Computed values

The (111) surface of Bi2Pt2O7 (Fd-3m) (ending in 3 O over O, from the bulk band edges) was studied in HSE, where its electron affinity equals 4.65 eV. Within HSE, O vacancy in Ba2TiO4 (P21/c) (site 4e at 0.33 0.24 0.81) is found to have an emission width at 300 K (hole capture at charge +1) of 0.78 eV. Al_Be in orthorhombic zinc beryllium telluride (ZnBeTe2) (No. 31) (in the growth limit that most favours this defect) was studied in r²SCAN+rVV10 with HSE06 band edges, where its formation energy with Fermi level at valence band top (charge +1) equals -0.59 eV and its formation energy with Fermi level at valence band top (charge -1) equals 3.29 eV. A (11-1)-oriented surface of monoclinic strontium copper platinum oxide (Sr3CuPtO6) (No. 15) (top layer Sr, then Sr and 2 O, from the bulk band edges) was studied in HSE, where its electron affinity equals 0.61 eV. Li_Mg in tetragonal magnesium mercury zinc sulfide (MgHgZn2S4) (No. 121) (in the growth limit that most favours this defect) was studied in r²SCAN with HSE06 band edges, where its formation energy with Fermi level at valence band top (charge +1) equals 0.24 eV and its formation energy with Fermi level at valence band top (charge -1) equals 1.45 eV. Within HSE, a N_P-V_In pair in InP (indium monophosphide) (remark: N_P–v_In(+3) can rearrange into a lower defect; the host may rearrange around N_P–v_In(+3); N_P–v_In can rearrange into a lower defect) is found to have a metastable transition level above valence band (+3/+2) of 0.59 eV and a metastable transition level below conduction band (+3/+2) of 0.76 eV. Within r²SCAN, tetragonal intermetallic YbAu4 (110) (No. 87) (top layer Au, then Au and Yb) is found to have a surface energy of 1.04 J/m². Within r²SCAN with HSE06 band edges, V_Si in monoclinic Zn2Si2As3P (No. 5) is found to have a transition level above valence band (+2/+1) of 0.24 eV, a transition level below conduction band (+2/+1) of 1.55 eV, a transition level above valence band (+1/0) of 0.48 eV, a transition level below conduction band (+1/0) of 1.31 eV, a transition level above valence band (0/-2) of 1.25 eV and a transition level below conduction band (0/-2) of 0.54 eV. Within PBE0, a N_O-V_Zn pair in monoclinic InGaZnO4 (indium gallium zinc oxide) (No. 10) (long-range-ordered alloy) (remark: N_O–v_Zn(+3) can rearrange into a lower defect; the host may rearrange around N_O–v_Zn(+3); N_O–v_Zn can rearrange into a lower defect; N_O(+4) may not be converged) is found to have a binding energy (positive if they attract) (N_O(+4) + v_Zn(-1) → N_O–v_Zn(+3)) of 5.09 eV. A Ca_Y-V_Y pair in cubic yttrium sesquioxide (No. 206) was studied in HSE (remark: the host may rearrange around Ca_Y–v_Y(+1); the host may rearrange around Ca_Y–v_Y(0)), where its transition level above valence band (+1/0) equals 0.83 eV and its transition level below conduction band (+1/0) equals 4.83 eV. V_Nb (q = 0) in monoclinic calcium pyroniobate (lattice site 2a (0.41 0.44 0.17), μ_Nb at the Nb-rich limit) was studied in r²SCAN, where its formation energy equals 13.53 eV. N_Te in monoclinic calcium actinium silver telluride (CaAcAgTe3) (No. 11) (Wyckoff 2e, x = 0.57, y = 0.25, z = 0.34) was studied in DD-RSH-CAM (remark: further charges may be stable), where its transition level above valence band (+1/-1) equals 0.49 eV and its transition level below conduction band (+1/-1) equals 1.20 eV. A (0001)-oriented surface of trigonal iron titanium sulfide (FeTi3S6) (No. 163) (top layer half a layer of Ti, then 3 S) was studied in r²SCAN, where its moment within spheres of topmost atoms (Fe) equals 3.34 μB. A dilute Ba solute in D019 WCo3 was studied in r²SCAN (remark: it replaces W), where its heat of solution at saturation equals 5.44 eV and its change of volume equals 11.4 Å³ per solute atom. O_Sb in hexagonal potassium sodium gallium antimonide (K6Na3GaSb4) (No. 194) (Wyckoff site 6h, x = 0.48, y = 0.96, z = 0.25, growth conditions giving the lowest defect formation energy) was studied in r²SCAN+rVV10 with HSE06 band edges, where its formation energy with Fermi level at valence band top (charge +1) equals 0.97 eV. Within r²SCAN with HSE06 band edges, Cu_i in tetragonal cesium zinc hydride (Cs3ZnH5) (No. 140) is found to have a transition level above valence band (+1/0) of 2.86 eV, a transition level below conduction band (+1/0) of 0.85 eV, a transition level above valence band (0/-1) of 3.20 eV and a transition level below conduction band (0/-1) of 0.50 eV. Within r²SCAN+rVV10 with HSE06 band edges, F_Se in tetragonal silver cadmium gallium selenide (AgCd2GaSe4) (No. 121) (in the growth limit that most favours this defect) is found to have a formation energy with Fermi level at valence band top (charge +1) of 0.65 eV and a formation energy with Fermi level at valence band top (charge -1) of 3.15 eV. Within r²SCAN+U, tetragonal Ca2CoSi2O7 (110) (No. 113) (top layer SiO, then 2 O, from the bulk band edges) is found to have an ionization energy of 5.34 eV. Within r²SCAN with HSE06 band edges, K_Ba in K2NiF4-type dibarium stannate (remark: further charges may be stable) is found to have a unpaired electrons (charge 0) of 1 and a unpaired electrons (charge -1) of 0.00. A (110)-oriented surface of monoclinic barium cobalt ruthenium oxide (Ba2CoRuO6) (No. 12) (top layer half a layer of Co, then Ba) was studied in r²SCAN+U, where its moment within spheres of topmost atoms (Co) equals 2.57 μB and its moment within spheres of topmost atoms (Ru) equals 1.33 μB. Ge on As's site in Na3AsS3 (P213) was studied in r²SCAN with HSE06 band edges, where its transition level above valence band (+1/0) equals 1.07 eV, its transition level below conduction band (+1/0) equals 2.36 eV, its transition level above valence band (0/-1) equals 1.58 eV and its transition level below conduction band (0/-1) equals 1.85 eV. Within r²SCAN+rVV10 with HSE06 band edges, V_Cd in orthorhombic mercury cadmium telluride (HgCd2Te3) (No. 36) (remark: further charges may be stable) is found to have a zero phonon line (electron capture at charge 0) of 0.66 eV, a relaxation energy (electron capture at charge 0) of 1.33 eV, a mean phonon energy (electron capture at charge 0) of 10 meV, a lower bound on the Huang Rhys factor (electron capture at charge 0) of 131.4 and a classical barrier to nonradiative capture (electron capture at charge 0) of 0.09 eV. orthorhombic La3BO3N2 (001) (No. 62) (top layer La, then O) was studied in r²SCAN, where its empty surface states below conduction bottom equals 0.20 eV and its tensile surface stress averaged over directions equals 1.1 N/m. Interstitial Mn diffusion in tetragonal HfSiO4 (hafnium(IV) silicate) (No. 141) (zircon-type, 3+ charge state, unpaired electrons: 4) was studied in r²SCAN, where its migration barrier (along [0 0 1]) equals 0.72 eV and its upper bound on the migration barrier (in all three dimensions) equals 1.75 eV.